DFT results

1. hydroxylated α-cristobalite SiO$_2$(101) (single silanols, 4.9 OH/nm²), band of the O-C stretch of CH3 bonded to O (the 3rd highest in wavenumber of 3 such; one mode per cell) at the reacting site after the step O-H* + Hf(OMe)4 → O-Hf(OMe)3* + MeOH, computational cell 1.6 nm² in area: rev-vdW-DF2 (remark: the product may have lower forms) mean length of the stretching bonds 1.431 Å
2. adsorbate-free Mo(110), one impact of a neutral 5 eV F atom, 0 K slab, normal-incidence trajectory whose line lies 0.87 Å from one Mo at the top and 0.84 Å from another Mo 2.1 Å under the top: r2SCAN+rVV10 on r2SCAN geometries (remark: not checked against measurements; one trajectory, not a mean) lasting energy change (of the relaxed slab holding the F and whatever left it, at rest, over the untouched slab and the free projectile) -5.04 eV
3. quartz-type germanium(IV) oxide, H interstitial (H$_{i}$), total spin moment of 0 μB in the +1 charge state and 1 μB in the 0 charge state: HSE06 (remark: one charge is never the lowest (negative U); such energies were too low in their lab check) vertical photoionization energy (electron release from charge 0) 2.76 eV, vertical emission energy if radiative (hole capture at charge 0) 2.83 eV
4. cubic NiSi$_2$ (nickel disilicide) (Fm$\bar{3}$m), CaF2-type, under pure shear stress on (001) along [100]: r2SCAN stiffness of the softest long-wavelength acoustic wave (at 17.5% shear strain) 20.1 GPa
5. an O vacancy near the interface of SiO2 on Si(110), 0.7 Å into the amorphous SiO2 from interface 1, at a site bonded to 2 Si: TASK (remark: one site in one model; shallow levels aren't counted) stable charge across the gap of Si 0.00 e
6. HfZrO4 (Pc), Si on Hf's site next to Si on Hf's site, polar orthorhombic phase, Hf and Zr in alternate (001) planes, charge +1, spin 1/2, about C1 symmetry, nucleus: Si with 4 O at 1.64 to 1.67 Å, part of the defect, 2.88 Å from the atom with the most spin: r2SCAN on HSE06 geometries (remark: a lower, rearranged state exists) net spin on the atom (in its Voronoi cell) -0.003 electrons
7. water attack facilitated by H$_3$PO$_4$(aq) on the SiN_x model cluster Si(NH$_2$)F$_2$-N(SiH$_3$)$_2$ with rupture of the Si–N bond, 3 additional explicit H₂O, etchant at 1 mol L⁻¹, associative reaction path: ωB97M-V/SMD//B3LYP-D4 (remark: this method missed its lab check; probably overstates the barrier, as another protonated group would leave first; another of the molecules may react from a side branch more easily; ωB97M-V's Si-N barriers are far below those from measured etch rates) gas-phase electronic part of the Gibbs energy barrier at 25 °C 4.7 kJ/mol, continuum solvation part of the Gibbs energy barrier at 25 °C 59.0 kJ/mol, zero-point part of the Gibbs energy barrier at 25 °C -12.2 kJ/mol, thermal enthalpy part of the Gibbs energy barrier at 25 °C -0.8 kJ/mol, entropic (-TΔS) part of the Gibbs energy barrier at 25 °C 0.2 kJ/mol
8. amorphous In-Ga-Zn-O (In:Ga:Zn = 1:1:2), Zn atom (bonded to 3 O and 1 H; to 4 O without the defect; 1.69 Å from the defect) at an O vacancy with one H 2.1 Å away (charge -1; as H on metal; the missing O was bonded to 1 Ga and 3 Zn; the metals nearest to the vacant site are Ga at 1.5 Å, Zn at 1.7 Å, Zn at 1.8 Å, Zn at 2.0 Å and Zn at 3.3 Å): r2SCAN (remark: not checked against measurements; a learned potential made the glass; it may ionize in a larger cell; metals trap two of the electrons, and in HSE06 such forms are almost never as stable as charge +1; without the cell's charged background, about 0.2 eV higher per unit of positive charge; with the core hole its sign may differ) initial-state Zn 1s binding-energy shift (relative to its element's mean in the defect-free film) 0.56 eV, initial-state Zn 1s binding-energy shift (relative to the same atom without the defect) 0.72 eV